Simulation summary

[r²SCAN] low-density amorphous structure of InGaZnO4 at 5.24 grams per cubic centimetre, O atom (bonded to 3 In; 2.86 Å from the defect) at interstitial H (charge +1; as a hydroxyl; nearest metals Zn at 2.4 Å, Zn at 2.5 Å, In at 2.7 Å, Ga at 3.5 Å and In at 3.6 Å) (remark: not checked against measurements; a learned potential made the glass; without the cell's charged background, about 0.2 eV higher per unit of positive charge; with the core hole its sign may differ): initial-state contribution to the O 1s binding energy shift from the average over O atoms in the defect-free film = -0.07 eV, initial-state contribution to the O 1s binding energy shift, referenced to the same atom with no defect present = -0.01 eV